RPBE + Boltzmann transport with electron-phonon scattering predicts that rock-salt CZr (space group Fm-3m, #225) (remark: the same calculation in r2SCAN missed its lab check on Hall coefficients for a constant mean free path) has a low-field Hall coefficient R<sub>0</sub> at T = 295 K of 3.56 ×10⁻¹⁰ m³/C and a Hall mobility limited by electron-phonon scattering at T = 295 K of 19 cm² V⁻¹ s⁻¹. r2SCAN ΔSCF on r2SCAN+rVV10 geometries predicts that a surface Ni atom (bonded to H and 4 Si; 0.1 Å above the adsorbate-free surface's top heavy atom) beside intact adsorbed SiH3Cl on bare NiSi(010), in the setting Pnma, whose b is the shortest axis (coverage 0.89 per nm²) (remark: its lab check passed, but had no case like this; the thin slab distorts; the surface is metastable, as it has a lower form; partly dissociated, with a bond stretched by over 18%; at best metastable, as a reacted form is lower) has a ΔBE(Ni 2p3/2) vs. the substrate peak of -0.82 eV, a ΔBE_initial(Ni 2p3/2) vs. substrate peak of -0.79 eV and a relaxation contribution to the Ni 2p3/2 chemical shift with respect to the substrate peak of -0.03 eV. r2SCAN-D4//PBE0-D3(BJ) gives the gas-phase reaction SiCl3(OiPr) → SiCl3 + OiPr (remark: not checked against measurements) a bond dissociation enthalpy at 298 K of 462.8 kJ mol⁻¹. PBEsol + Boltzmann transport with a constant mean free path predicts that LaNiSi (space group I4<sub>1</sub>md, #109) (after r2SCAN structural relaxation) (remark: not checked against measurements) has a transverse orbital magnetoresistance Δρ/ρ at Bλ = 100 T nm (averaged over three axes) of 1.1 %, a transverse orbital magnetoresistance Δρ/ρ at Bλ = 1000 T nm (averaged over three axes) of 34 %, a relative resistivity change from orbital motion in a longitudinal magnetic field, averaged over three axes at Bℓ = 100 T nm of 0.34 % and a relative resistivity change from orbital motion in a longitudinal magnetic field, averaged over three axes at Bℓ = 1000 T nm of 8.1 %. DD-RSH-CAM gives Zn on Hf's site in 1T-HfS2 (space group P-3m1) (remark: a further charge may be stable) a most positive stable charge state of 0.00 e and a lower limit of the stable charge states of -2 e. PBE0-D3(BJ) on r2SCAN+rVV10 geometries predicts that the reaction Sc-O + H2O → Sc-OH + H-O of one molecule with one Sc-O bond in a-Sc<sub>2</sub>O<sub>3</sub> (one representative bond of length 2.14 Å between the attacked Sc (bound to 6 O) and the departing O (bound to 4 Sc, at 97°, 98° and 118° to the bond)) (remark: a learned potential made the glass; the attacked bond doesn't fully break) has a calculated zone-center band gap of the transition-state supercell of 5.71 eV and a calculated Γ-point electronic gap of the cell in the reaction's final state of 5.62 eV. collision theory for hard spheres 5 Å across predicts that the gas-phase reaction MoOF4 + SiH3OSiOSiH3 → MoO(SiF(OSiH3)2)F3 (second reactant: a molecular model of a twofold Si, which is a silylene; surface modeled: silica) (remark: not checked against measurements; no saddle was found, and the real rate may be far lower) has a decadic logarithm of an upper limit on the reaction rate constant in cm³ per molecule per second at 100 °C in the high-pressure limit of -9.6, a decadic logarithm of an upper limit on the reaction rate constant in cm³ per molecule per second at 200 °C in the high-pressure limit of -9.5, a decadic logarithm of an upper limit on the reaction rate constant in cm³ per molecule per second at 300 °C in the high-pressure limit of -9.5 and a decadic logarithm of an upper limit on the reaction rate constant in cm³ per molecule per second at 400 °C in the high-pressure limit of -9.5. rev-vdW-DF2 predicts that the splitting of surface-bound SiH<sub>3</sub>OC(CH<sub>3</sub>)(CHC(CH<sub>3</sub>)(O)) into surface-bound acac and SiH<sub>3</sub> fragments on the RhSi(011) slab terminated by silicon (structure type MnP, cell edges b < a < c) (acac: acetylacetonate) (remark: this method missed its lab check; a lower, chelated state may have been missed; DFT didn't follow the whole path) has an activation barrier relative to the adsorbed reactant of 0.79 eV. HSE06 (partly with r2SCAN force constants) + T-matrix and Boltzmann transport gives a Zr<sub>B</sub> center in cubic AsB (space group F-43m, #216) (q = +1, Zr relaxed off-site, no electron–phonon scattering, defect density 1e20 cm⁻³) (remark: the same calculation in r2SCAN missed its lab check on dopants that give free carriers; from a small supercell, whose images affect the defect strongly) a κ<sub>ph</sub> at room temperature for a 20 nm phonon-boundary scattering length of 15.5 W/(m·K), a κ<sub>ph</sub> at room temperature for a 100 nm phonon-boundary scattering length of 32.3 W/(m·K) and a κ<sub>ph</sub> at room temperature for a 1000 nm phonon-boundary scattering length of 52.4 W/(m·K). HSE06 gives a V<sub>Si</sub> center in beta-N<sub>4</sub>Si<sub>3</sub> (global-minimum configuration found for each charge state) (remark: not checked against measurements) a (0/1−) charge transition level above the VBM of 1.20 eV, a shift per unit pressure of the (0/-1) defect level measured from the valence band edge, E<sub>T</sub> − E<sub>V</sub> of 1 meV/GPa and a pressure coefficient of the energy separation from the (0/-1) level up to the CBM of 13 meV/GPa. r2SCAN gives a Cr<sub>Ga</sub> center in beta-Ga<sub>2</sub>O<sub>3</sub> (global-minimum configuration found for each charge state) (remark: not checked against measurements) a ΔV<sub>rel</sub> (q = +1, E<sub>F</sub> = E<sub>V</sub>) of -2.0 Å^3 and an Ω<sub>rel</sub> for q = +1 with E<sub>F</sub> at the conduction-band minimum of 5.2 Å^3. r2SCAN on HSE06 geometries gives Sb on Ga's site in wurtzite GaN (space group P63mc) (charge +1, spin 1/2, about C3v symmetry, nucleus: Sb with 4 N at 2.07 to 2.12 Å, part of the defect, 2.12 Å from the atom with the most spin) (remark: the isotropic part lacks core polarization; in a test radical the isotropic part was over 25% off the all-electron value) a ¹²¹Sb isotropic hyperfine parameter a of 9778 MHz and a b(¹²¹Sb) (hyperfine convention A∥ = a + 2b) of -5.65 MHz. RPBE//rev-vdW-DF2 gives the net reaction IrH(PF<sub>3</sub>)<sub>4</sub> + 1/6 CH<sub>3</sub>CH(CH<sub>3</sub>)OH → Ir + 4 PF<sub>3</sub> + 1/2 CH<sub>4</sub> + 1/6 H<sub>2</sub>O (solid Ir, all other species gaseous) (remark: this method missed its lab check, putting depositions too far uphill) a reaction energy (electronic) of 1.29 eV, a thermodynamic driving force as ΔG of reaction at 200 °C, each gas at 1 bar of -1.57 eV, a thermodynamic driving force as ΔG of reaction at 300 °C, each gas at 1 bar of -2.11 eV and a thermodynamic driving force as ΔG of reaction at 400 °C, each gas at 1 bar of -2.65 eV. RPBE//r2SCAN+rVV10 predicts that the reaction Mg* + F* + CH4(g) → Mg(CH3)* + HF(g) at a top Mg atom (originally bonded to 5 F) on MgF<sub>2</sub>(110) surface (in-plane supercell area: 1.58 nm2) (remark: not checked against measurements; a state may be metastable) has a ligand uptake energy (negative = exothermic) of 3.57 eV. rev-vdW-DF2 predicts that H atom transfer from adsorbed HN(CH<sub>3</sub>)<sub>2</sub> to the Si-terminated NbSi<sub>2</sub>(10-12) surface, leaving N(CH<sub>3</sub>)<sub>2</sub>* has a stretched N-H bond length in the TS geometry (bond breaking) of 1.60 Å, an absolute value of the transition-state imaginary frequency, frozen slab of 1014 1/cm, a net atomic Bader charges summed over the adsorbate in the transition state of -0.71 e and a zero-point energy correction to the forward activation energy of -0.24 eV. optB88-vdW//rev-vdW-DF2 gives CO2 adsorbed on Al-terminated RuAl(100) (remark: the same calculation in rev-vdW-DF2 missed its lab check) an adsorption energy E<sub>ads</sub> (negative = bound) of -1.69 eV and an E<sub>form</sub> (ref. H<sub>2</sub>O(g), CH<sub>4</sub>(g), H<sub>2</sub>(g)) of 0.18 eV. PBEsol predicts that Ru substituting for Al at the Σ3 (112)[1-10] symmetric tilt grain boundary in RhAl with the CsCl structure (A = 0.87 nm² per solute) (remark: not checked against measurements; a lower, rearranged form isn't counted) has a solute binding energy at the most stable site relative to a substitutional site in bulk RhAl, negative if bound of -1.08 eV. r2SCAN gives interstitial N in a stack of orthorhombic Hf0.5Zr0.5O2 between W(001) electrodes (1.5 Å from the electrode's outer plane at interface 1, 7.5×10¹³ per cm²) (remark: one site in one model) a Bader charge transfer from defect to electrode, in electrons gained by the electrode of -1.25, a shortest bond length of the N atom, to W of 1.95 Å and a q<sub>B</sub>(N), the net Bader charge of -1.64 e. r2SCAN+rVV10 gives a 180°-twisted (antiparallel) HfSe<sub>2</sub> bilayer whose stacking slides from AbC AcB to AbC BaC (-4% in-plane biaxial strain, sites labeled bottom to top, uppercase for anions and lowercase for cations) (remark: this method missed its lab check) a FK-model width of a shear domain boundary of 4.86 nm. transition-state theory on CCSD(T)//PBE0-D3(BJ) gives the gas-phase reaction SnMe3(NiPr2) → SnHMe3 + iPrN=CMe2 (remark: not checked against measurements) a log10 of the high-pressure-limit unimolecular rate constant k∞ in s⁻¹ at 200 °C of -13.4, a log10 of the high-pressure-limit unimolecular rate constant k∞ in s⁻¹ at 300 °C of -8.8 and a log10 of the high-pressure-limit unimolecular rate constant k∞ in s⁻¹ at 400 °C of -5.5. PBEsol gives Al at the Mo Σ3 (111) symmetric tilt GB with [1-10] tilt axis (bcc) (A = 0.69 nm² per solute) (remark: the same calculation in r2SCAN missed its lab check) a min E<sub>seg</sub> vs. substitutional solute in bulk Mo (E<sub>seg</sub> < 0: segregation favored) of -0.13 eV. r2SCAN-D4/SMD//B3LYP-D4 with no outer waters gives the aqueous equilibrium [SiO(OH)3]⁻ + C6H6O3 ⇌ [Si(C6H5O3)(OH)4]⁻ (ligand, in any protonation state: maltolate) (remark: not checked against measurements, and ωB97M-V/SMD's mean absolute error on binding constants is 8.1 log units) a decimal logarithm of the equilibrium constant K at 25 °C of -1.4. scalar-relativistic Hartree-Fock predicts that a pair of neutral Hf and Os atoms in vacuum (lowest potential curve found, separated-atom asymptote set to zero) (remark: not checked against measurements) has an interaction energy ΔE<sub>int</sub> at 0.45 Å of 7245.5 eV, an interaction energy ΔE<sub>int</sub> at 0.5 Å of 5087.2 eV, an interaction energy ΔE<sub>int</sub> at 0.6 Å of 2571.6 eV, an interaction energy ΔE<sub>int</sub> at 0.7 Å of 1383.7 eV, an interaction energy ΔE<sub>int</sub> at 0.8 Å of 780.6 eV and an interaction energy ΔE<sub>int</sub> at 0.9 Å of 452.1 eV. r2SCAN-D4//ωB97X-D3(BJ) gives gaseous InEt (name: ethylindium) (remark: not checked against measurements; more diffuse functions might bind the anion more) an adiabatic electron affinity of 0.37 eV and a first VDE of the corresponding monoanion of 0.35 eV. DD-PBE0 + transition-state theory with r2SCAN prefactors gives missing oxygen atom in amorphous In-Ga oxide with an In-to-Ga atomic ratio of 1:2 (simulation cell of 180 atoms, sample ID 6) (remark: a learned potential made the glass; not checked against measurements; corrected for the glass's own relaxation) a log₁₀(D / cm² s⁻¹) in charge state +2 at 100 °C of -22.4, a log₁₀(D / cm² s⁻¹) in charge state +2 at 200 °C of -17.8, a log₁₀(D / cm² s⁻¹) in charge state +2 at 300 °C of -14.8 and a log₁₀(D / cm² s⁻¹) in charge state +2 at 400 °C of -12.7. ωB97M-V//r2SCAN+rVV10 predicts that the reaction O-H* + HfCp2Me2 → O-Hf(C5H5)Me2* + CpH (HfCp2Me2 = bis(cyclopentadienyl)dimethylhafnium) on amorphous SiO<sub>2</sub> with 4.1×10¹⁴ OH/cm² (1.45 nm² periodic slab model) (remark: r2SCAN+rVV10 missed its lab check on barriers; one patch of a glass that a learned potential made; the saddle may be that of another motion; the slab has a lower form) has an activation energy E<sub>a</sub> referenced to the adsorbed state of 1.75 eV and an E<sub>TS</sub> relative to the separated reactants of 0.45 eV. LAK on r2SCAN geometries predicts that an O atom (neighbours Ga at 1.87 Å (which has 4 O), Ga at 1.97 Å (5 O), In at 2.11 Å (3 O); 3.3 Å from the defect) at an O vacancy holding one H (charge 0; as H on metal; the missing O was bonded to 3 Ga; nearest metals Ga at 1.8 Å, In at 2.0 Å, Ga at 2.7 Å, Ga at 3.3 Å and Ga at 3.4 Å) in amorphous In-Ga oxide (In:Ga = 1:1) (remark: not checked against measurements; a learned potential made the glass; this form is never the stable one in HSE06) has an isotropic ¹⁷O hyperfine constant a<sub>iso</sub> of -21.9 MHz, a ¹⁷O hyperfine principal value (smallest in magnitude) of -10.4 MHz, a principal value of A(¹⁷O) with the second-largest magnitude of -11.0 MHz and a principal value of A(¹⁷O) with the largest magnitude of -44.2 MHz. ωB97M-V//ωB97X-D3(BJ) gives the gas-phase dissociative electron attachment e⁻ + V(O)Me2 → V(O)Me + CH3⁻ (remark: not checked against measurements) a minimum energy thermochemically required for the reaction at 0 K of 2.39 eV. a collision-limit estimate on ωB97M(2)//PBE0-D3(BJ) predicts that the gas-phase reaction SnH3Cl → SnH2Cl + H (remark: not checked against measurements) has an upper bound on log10(k∞/s⁻¹) at 200 °C of -17.5, an upper bound on log10(k∞/s⁻¹) at 300 °C of -11.4 and an upper bound on log10(k∞/s⁻¹) at 400 °C of -7.2. r2SCAN+rVV10 gives vacancy-compensated Be-doped Hf<sub>0.5</sub>Zr<sub>0.5</sub>O<sub>2</sub> (monoclinic, P21/c) with 3.12% Be on cation sites and 1.56% vacancies on O sites (lattice-matched to the polar phase's (111) plane under +2% biaxial strain, own minimum-energy orientation, cation disorder from a single Zr<sub>16</sub>Hf<sub>15</sub>BeO<sub>63</sub> SQS) (remark: not checked against measurements) a shortest edge length of the pseudo-cubic unit cell of 4.954 Å, an intermediate pseudo-cubic cell parameter of 5.119 Å and a longest pseudocubic axis of 5.316 Å. r2SCAN predicts that Cl at the coincidence interface between Cu(111) and bcc Ta(110) (interfacial solute density of one atom per 0.78 nm², 14:10 surface cells in coincidence at 10.2°, tantalum layer strained by 3.1% and -2.7%) (remark: not checked against measurements; an idealized interface, with no sites tried inside the Ta; the conductor would break within itself first) has a surface segregation energy of the solute at the Ta fracture surface relative to a substitutional site in bulk Cu (negative = favorable) of -5.18 eV. r2SCAN gives cobalt at the coincidence-lattice interface between the (0001) face of Ru and the (001) face of TiN (Ru replaced by a solute atom 1.1 Å from the interface, coverage one solute per 1.01 nm², 16 and 11 surface cells matched, relative rotation 4.3°, TiN strained 3.1% and -0.2%) (remark: not checked against measurements; an idealized interface, with no sites tried inside the TiN) a segregation energy ΔE<sub>seg</sub> from a bulk Ru substitutional site (negative if bound) of -0.55 eV.